We ran r²SCAN+rVV10 on Sc(MeCp)3 adsorbed on α-cristobalite SiO2(101) with 4.9 single silanols per nm² (coverage 0.61 per nm², intact) (remark: this method missed its lab check; partly dissociated, with a bond stretched by over 18%) and found that its Ead (negative values indicate attraction to the surface) is -1.17 eV.
When the reaction CHCHCHC* → CHCHC* + CH* on Al-terminated θ-CuAl2(001) is calculated with rev-vdW-DF2 (remark: not checked against measurements), the ΔrE for separately adsorbed species is -0.27 eV.
When an O atom (bonded to 2 In and 2 Zn; 3.76 Å from the defect) at interstitial H (charge -1; as a hydroxyl; nearest metals Ga at 2.4 Å, In at 2.7 Å, In at 2.9 Å, Zn at 2.9 Å and In at 3.1 Å) in amorphous oxide with a metal composition of In:Ga:Zn = 2:1:1 is calculated with HSE06 on r²SCAN geometries (remark: such values missed their lab check; a learned potential made the glass; the structure isn't a minimum in HSE06; it may ionize in a larger cell; metals trap two of the electrons, and in HSE06 such forms are almost never as stable as charge +1; includes a lasting rearrangement of the glass), the ¹⁷O QCC (C_Q) is 1.83 MHz.
We ran PBE0-D3(BJ)//ωB97X-D3(BJ) on gaseous WCpH2⁺ (triplet, cation of: (cyclopentadienyl)dihydridotungsten) (remark: the singlet is spin-contaminated, so the true gap is probably about twice this) and found that its relative electronic energy of the singlet (triplet = 0) is 0.32 eV.
We ran LAK on r²SCAN geometries on a Ga atom (bonded to 4 O at 1.82 to 1.86 Å) (the lower in coupling of 2 such) in amorphous ternary oxide containing indium and gallium in a mole ratio of 3 to 1 (quenched structure 4, no defects) (remark: such values missed their lab check; a learned potential made the glass) and found that its C_Q(⁷¹Ga) is 9.3 MHz.
We ran LAK on r²SCAN geometries on a Zn atom (bonded to 3 O; 3.89 Å from the defect) at an O vacancy (charge 0; the missing O was bonded to 2 Ga and 1 Zn; nearest metals Ga at 2.1 Å, Ga at 2.4 Å, Zn at 2.6 Å, In at 3.6 Å and In at 3.6 Å) in amorphous InGaZnO4 of low density (4.75 g/cm³) (remark: such values missed their lab check; a learned potential made the glass) and found that its ⁶⁷Zn quadrupole coupling C_Q (eQV_zz/h) is 49.6 MHz.
We ran transition-state theory on r²SCAN+rVV10 on MoCl5 adsorbed on a full inhibitor layer of (dimethylamino)trimethylsilane (bound by SiMe3(NMe2) → SiC5H14N* + ½ H2; 1.9 per nm²) on Ru(0001) (clean surface) (in-plane cell area 1.57 nm²) (remark: not checked against measurements; the inhibitors move aside, over an unknown barrier; with estimated vibrations) and found that its kB T² d ln k_des/dT for molecular desorption at 400 °C is 5.07 eV, its base-10 logarithm of the Arrhenius A factor for non-dissociative desorption in s⁻¹ at 400 °C is 18.6, its log10(k_des/s⁻¹) for molecular desorption at 250 °C is -30.3, its log10(k_des/s⁻¹) for molecular desorption at 400 °C is -19.4 and its log10(k_des/s⁻¹) for molecular desorption at 550 °C is -12.5.
When wurtzite ZnO with 33.3% Mg on the cation sublattice ((0001) monodomain film, in-plane biaxial strain 0%, a single quasi-random Zn32Mg16O48 configuration) is calculated with GGA-PBEsol (remark: the same calculation in r2SCAN+rVV10 missed its lab check), the effective piezoelectric coefficient d33,f of a clamped film along the film normal is 7.26 pm/V.
When an O atom (bonded to 2 In, 1 Ga and 1 Zn; 2.83 Å from the defect) at an O vacancy holding one H (charge +1; as H on metal; the missing O was bonded to 3 In; nearest metals In at 2.1 Å, In at 2.1 Å, In at 2.1 Å, Ga at 3.5 Å and In at 3.8 Å) in amorphous oxide with a metal composition of In:Ga:Zn = 3:1:1 is calculated with HSE06 on r²SCAN geometries (remark: such values missed their lab check; a learned potential made the glass), the ¹⁷O QCC (C_Q) is 2.57 MHz.
We ran LAK on r²SCAN geometries on an In atom (neighbours O at 2.05, 2.12, 2.14, 2.27 and 2.49 Å; nearest metal In at 3.16 Å; 4.11 Å from the defect) at interstitial H (charge 0; as H on metal; nearest metals Zn at 1.7 Å, Zn at 1.8 Å, In at 2.3 Å, In at 2.7 Å and Zn at 3.5 Å) in amorphous ternary oxide containing indium and zinc in a mole ratio of 1 to 2 (remark: a learned potential made the glass; the isotropic part lacks core polarization; this form is never the stable one in HSE06) and found that its Fermi contact term for ¹¹⁵In is 36.5 MHz, its ¹¹⁵In A-tensor principal value (smallest by absolute value) is 34.0 MHz, its ¹¹⁵In A-tensor principal value (middle by absolute value) is 34.3 MHz and its largest-magnitude eigenvalue of the In-115 hyperfine matrix is 41.2 MHz.
When a freestanding anatase-phase (I41/amd) TiO2 nanosheet with (101) faces and 4 cation layers (both faces substituted, each with 2 × (NH instead of O) per 39 Å², 2×1 cell) is calculated with PBEsol on r²SCAN+rVV10 geometries (remark: not checked against measurements; these methods wrongly put other TiO2 phases below rutile), the energy relative to the bulk rutile (P42/mnm) phase and free NH3 and H2O at 0 K is 327.2 meV per cation and the bulk energy difference ΔE (parent crystal minus P42/mnm rutile) is -63.4 meV per cation.
We ran PBE0-D3(BJ)//ωB97X-D3(BJ) on the gas-phase dissociative ionization e⁻ + NsBu2 → CH3CHNCH(CH3)CH2CH3 + C2H5⁺ + 2 e⁻ (parent molecule: di-sec-butylaminyl radical) (remark: not checked against measurements) and found that its thermodynamic energy threshold E_thr at 0 K is 8.99 eV.
When HfO2 (Pbcn, SG 60) with strontium at 3.12% of cation sites, charge neutrality being kept by oxygen vacancies at 1.56% of oxygen sites (Hf31SrO63 SQS supercell, one configuration, matched to the polar phase's (001) plane at -1% biaxial strain, own lowest-energy orientation) is calculated with HSE06 on r²SCAN+rVV10 geometries (remark: not checked against measurements), the relative energy with respect to the ferroelectric Pca2_1 film is 6.2 meV per formula unit.
When the gas-phase ion-pair formation e⁻ + TiF4(NHMe2) → TiF4⁻ + HNMe2⁺ + e⁻ is calculated with r²SCAN-D4//ωB97X-D3(BJ) (remark: not checked against measurements), the thermodynamic energy threshold E_thr at 0 K is 7.76 eV.
When interstitial O in amorphous In-Ga-Zn oxide (In:Ga:Zn = 2:3:1) (at a site where it rests at charge 0 as a peroxide ion, with O bonded to Ga at 1.95 Å, In at 2.11 Å, and O bonded to Ga at 2.09 Å, In at 2.17 Å, In at 2.27 Å) is calculated with HISS (remark: a learned potential made the glass; not checked against measurements, and a related check on crystals missed; a single hole may be bound too weakly; one site in one model; a lower form of another sort isn't counted), the E_CBM - E(0/−1) is 0.79 eV, the E_CBM - E(−1/−2) is 2.41 eV, the E(0/−1) - E_VBM is 2.91 eV and the E(−1/−2) - E_VBM is 1.29 eV.
When gaseous HfCl(NMe2)2 (name: chlorobis(dimethylamido)hafnium) is calculated with binary-encounter-Bethe (BEB) theory on Hartree-Fock orbitals with an ωB97M-V threshold (remark: not checked against measurements; Hartree-Fock's electronic state may differ from DFT's), the total ionization cross section at an incident electron energy of 50 eV is 21.7 Å², the total ionization cross section at an incident electron energy of 70 eV is 22.9 Å², the total ionization cross section at an incident electron energy of 100 eV is 22.2 Å², the total ionization cross section at an incident electron energy of 200 eV is 17.6 Å², the total ionization cross section at an incident electron energy of 500 eV is 10.3 Å² and the total ionization cross section at an incident electron energy of 1000 eV is 6.22 Å².